Calculated properties

compound & symmetry & theory & result \\
\hline
C$_{2}$CaNi & Amm2 & r²SCAN & average Bader charge of Ca 1.46 e; average Bader charge of Ni 0.20 e; average Bader charge of C -0.83 e \\
Cu2HfS3 & C2/m & r²SCAN & average Bader charge of Cu 0.46 e; average Bader charge of Hf 2.14 e; average Bader charge of S -1.02 e \\
O$_{6}$PaRa$_{2}$Sr & C2/m & r²SCAN & average Bader charge of Ra 1.62 e; average Bader charge of Sr 1.59 e; average Bader charge of Pa 2.88 e; average Bader charge of O -1.29 e \\
Zr5Si3P & P63/mcm & r²SCAN & average Bader charge of Zr 1.34 e; average Bader charge of Si -1.73 e; average Bader charge of P -1.48 e \\
GaGe$_{2}$NdO$_{7}$ & P2$_{1}$/c & r²SCAN & average Bader charge of Nd 2.31 e; average Bader charge of Ga 2.03 e; average Bader charge of Ge 2.48 e; average Bader charge of O -1.33 e \\
HfTe$_{4}$V & P2/m & r2SCAN+rVV10 & average Bader charge of Hf 1.75 e; average Bader charge of V 1.17 e; average Bader charge of Te -0.73 e \\
Br$_{5}$LaPu & P2$_{1}$/m & r2SCAN+rVV10 & average Bader charge of La 1.85 e; average Bader charge of Pu 1.63 e; average Bader charge of Br -0.69 e \\
Au$_{2}$Sn$_{3}$Y$_{2}$ & Cmcm & r²SCAN & average Bader charge of Y 1.61 e; average Bader charge of Au -0.90 e; average Bader charge of Sn -0.48 e \\
AuIn$_{8}$Mg$_{2}$ & P4/mmm & r²SCAN & average Bader charge of Mg 1.42 e; average Bader charge of Au -0.99 e; average Bader charge of In -0.23 e \\
Ca$_{3}$Si$_{3}$Zn$_{2}$ & Cmcm & r²SCAN & average Bader charge of Ca 1.38 e; average Bader charge of Zn -0.36 e; average Bader charge of Si -1.14 e \\
Br$_{2}$Se$_{2}$Ta & P$\bar{1}$ & r2SCAN+rVV10 & average Bader charge of Ta 1.74 e; average Bader charge of Se -0.30 e; average Bader charge of Br -0.57 e \\
ScMnC2 & P63/mmc & r²SCAN & average Bader charge of Sc 1.70 e; average Bader charge of Mn 0.92 e; average Bader charge of C -1.31 e \\
cesium hexafluoroniobate(V) & R$\bar{3}$ & r²SCAN & average Bader charge of Cs 0.96 e; average Bader charge of Nb 3.16 e; average Bader charge of F -0.69 e \\
RbAcS2 & R-3m & r2SCAN+rVV10 & average Bader charge of Rb 0.80 e; average Bader charge of Ac 2.07 e; average Bader charge of S -1.43 e \\
CdMg$_{4}$S$_{5}$ & I$\bar{4}$m2 & r²SCAN & average Bader charge of Mg 1.68 e; average Bader charge of Cd 0.93 e; average Bader charge of S -1.53 e \\
Y2Pt4SnSi3 & P-4m2 & r²SCAN & average Bader charge of Y 1.83 e; average Bader charge of Pt -1.61 e; average Bader charge of Sn 0.66 e; average Bader charge of Si 0.71 e \\